Crystal	Symmetry	System	Method	Remark	Result
quartz (silica)	P3₂21, No. 154	Sn dopant on a Si site (Sn_Si), charge -1, spin 1/2, about C1 symmetry, nucleus: O with 1 Si at 1.57 Å and 1 Sn at 1.99 Å, 1.99 Å from the atom with the most spin	HSE06	a lower, rearranged state exists	isotropic hyperfine interaction with the oxygen-17 nucleus -43.4 MHz; anisotropic part b of the ¹⁷O hyperfine interaction (A∥ = a_iso + 2b) -2.96 MHz; e²qQ/h for ¹⁷O -5.16 MHz; η_EFG 0.36; local spin population from Voronoi analysis 0.021 electrons; PAW-sphere s spin population of the atom 0.005 electrons
polar orthorhombic hafnium oxide	Pca2₁, No. 29	C dopant on an O site (C_O), charge +1, spin 1/2, on the O site with 4 Hf at a mean 2.18 Å, about C1 symmetry, nucleus: O with 3 Hf at 2.04 to 2.15 Å, 2.72 Å from the atom with the most spin	HSE06	the electron may be partly the host's own	isotropic hyperfine interaction with the oxygen-17 nucleus -10.3 MHz; anisotropic part b of the ¹⁷O hyperfine interaction (A∥ = a_iso + 2b) -5.25 MHz; e²qQ/h for ¹⁷O 1.68 MHz; η_EFG 0.28; local spin population from Voronoi analysis 0.035 electrons; PAW-sphere s spin population of the atom 0.001 electrons
sapphire (alumina)	-	defect pair of a vacant Al site and a Cl dopant on an O site (Va_Al–Cl_O), charge +1, spin 1/2, about C1 symmetry, nucleus: O with 3 Al at 1.88 to 1.92 Å, with the most spin	PBEsol on HSE06 geometries	the ground state is unsure	isotropic hyperfine interaction with the oxygen-17 nucleus -42.3 MHz; anisotropic part b of the ¹⁷O hyperfine interaction (A∥ = a_iso + 2b) -77.6 MHz; e²qQ/h for ¹⁷O -6.84 MHz; local spin population from Voronoi analysis 0.482 electrons